Compound, Symmetry, Theory, Result
triclinic C5H10Cl2CuN4, P-1, r²SCAN+rVV10, elastic stiffness C44 9.1 GPa; elastic stiffness C55 7.4 GPa; elastic stiffness C66 7.2 GPa; elastic stiffness C14 0.0 GPa; elastic stiffness C15 0.4 GPa; elastic stiffness C16 1.4 GPa
tetragonal WPd3Pt4, I4/mmm, r2SCAN, elastic stiffness C11 331 GPa; elastic stiffness C12 190 GPa; elastic stiffness C13 203 GPa; elastic stiffness C33 313 GPa; elastic stiffness C44 102 GPa; elastic stiffness C66 118 GPa
orthorhombic Bi3Te, Pmm2, r²SCAN+rVV10, elastic stiffness C11 61.5 GPa; elastic stiffness C12 18.5 GPa; elastic stiffness C13 55.9 GPa; elastic stiffness C22 102 GPa; elastic stiffness C23 16.1 GPa; elastic stiffness C33 57.7 GPa
monoclinic PtCu4Si, C2/m, r2SCAN, elastic stiffness C46 14.4 GPa
monoclinic BaSb2S4, P2_1/c, r²SCAN+rVV10, elastic stiffness C11 58.8 GPa; elastic stiffness C12 26.6 GPa; elastic stiffness C13 19.3 GPa; elastic stiffness C22 52.8 GPa; elastic stiffness C23 23.7 GPa; elastic stiffness C33 52.5 GPa
Ni2TaIn, Fm-3m, r2SCAN, elastic stiffness C11 238 GPa; elastic stiffness C12 172 GPa; elastic stiffness C44 98.4 GPa
monoclinic ordered Hf0.5Zr0.5Se0.5S2.5, Pm, r²SCAN+rVV10, elastic stiffness C44 18.3 GPa; elastic stiffness C55 7.5 GPa; elastic stiffness C66 32.9 GPa; elastic stiffness C15 0.0 GPa; elastic stiffness C25 1.1 GPa; elastic stiffness C35 2.0 GPa
monoclinic Ca3MgCu, P2_1/m, r2SCAN, elastic stiffness C46 5.6 GPa